Computed values

r2SCAN run on AuCa2Si3 [Fmmm, no. 69] finished: elastic constant (C44) = 36.4 GPa, elastic constant (C55) = 76.5 GPa, elastic constant (C66) = 36.0 GPa
HSE06 run on CaF6Rb2Zn [Fm-3m, no. 225] finished: calculated least direct gap = 8.37 eV, calculated band gap with spin-orbit coupling = 7.99 eV
r2SCAN+U run on CaNi7O12 [Im-3, no. 204] finished: electrons per atom (filled shells, Ni 3d) = 8.0, band centre from the Fermi level (filled shells, Ni 3d) = -3.86 eV, electrons per atom (filled shells, O 2p) = 5.0, band centre from the Fermi level (filled shells, O 2p) = -3.39 eV
r2SCAN run on NbSi2TiY2 [P-4m2, no. 115] finished: resistivity times mean free path along worst axis = 844 ×10⁻¹⁶ Ω m²